Calculated properties

compound & symmetry & case & method & remark & surface energy [J/m²] \\
\hline
Co6Si2B & P-62m & (11-20) face & r2SCAN meta-GGA & - & 2.3 \\
Fe8Co2Cu & C2/m & (50-1) surface & r2SCAN meta-GGA & - & 2.6 \\
Be2Si2As3P & C2 & (101) surface & r2SCAN meta-GGA & - & 1.1 \\
LaFe2H6 & P6/mmm & (11-22) face & r2SCAN meta-GGA & - & 0.9 \\
BiCrTeO6 & P-31c & (0001) face & r2SCAN meta-GGA & - & 0.8 \\
Ta2Te3 & C2/m & (20-1) face & r2SCAN+rVV10 & - & 0.2 \\
hexagonal ZrP & P63/mmc & (20-21) face & r2SCAN meta-GGA & - & 1.5 \\
AgCuZnGeTe4 & I-4 & (211) surface & r2SCAN+rVV10 & - & 0.5 \\
ordered Hf0.5Zr0.5O2 & P-1 & (111) face & r2SCAN+rVV10 & - & 1.4 \\
Y4Al4O11 & P1 & (11-2) face & r2SCAN meta-GGA & - & 1.5 \\
BaCa2Ti2O7 & I4/mmm & (110) face & r2SCAN meta-GGA & - & 1.1 \\
cubic LaTiO3 & Pm-3m & (100) face & r2SCAN meta-GGA & perhaps lowered by a distortion & 1.3 \\
Hf2Fe3Si & P63/mmc & (20-23) face & r2SCAN+rVV10 & - & 3.0 \\
Y3Cu2 & P4/mbm & (100) surface & r2SCAN meta-GGA & - & 1.1 \\
V8Co & R-3 & (10-11) surface & r2SCAN meta-GGA & - & 2.7 \\
LiYAsH & P4/nmm & (001) face, another cut & r2SCAN+rVV10 & - & 0.6 \\
Ba3Sb2P & P-62m & (11-21) face & r2SCAN meta-GGA & may be polar & 0.6 \\
spinel CuTi2S4 & - & (311) face & DFT (PBEsol) & - & 0.7 \\
SrSi7P10 & P1 & (01-1) face & r2SCAN meta-GGA & - & 0.8 \\
CuFe2GaTe4 & I-42m & (102) face & r2SCAN+rVV10 & - & 0.5 \\
Y3Rh4Ge13 & Pm-3n & (210) face & r2SCAN meta-GGA & - & 1.0 \\
Ti2PdCu2 & P4/nmm & (110) face & r2SCAN meta-GGA & - & 1.8 \\
NaCaBr3 & R-3 & (10-14) face & r2SCAN meta-GGA & - & 0.2 \\
Ga2SiTe & I-42d & (101) face & r2SCAN+rVV10 & - & 0.8 \\
realgar (As4S4) & P21/c & (120) face & r2SCAN+rVV10 & - & 0.2 \\
GaSiO3 & P-31m & (11-20) face & r2SCAN meta-GGA & - & 0.6 \\
LaAlSi2 & P-3m1 & (10-12) surface & r2SCAN meta-GGA & - & 0.8 \\
λ-LaBO3 & - & (101) face & r2SCAN meta-GGA & - & 0.8 \\
AgZn2GaS4 & I-42m & (102) surface & r2SCAN meta-GGA & - & 0.5 \\
chalcopyrite ZnSnP2 & - & (111) face & r2SCAN+rVV10 & may be polar & 1.1 \\
Mn3Ga2Al & Cmmm & (100) face & r2SCAN meta-GGA & - & 1.5 \\
Cr2Ga & I4/mmm & (105) face & r2SCAN meta-GGA & - & 1.9 \\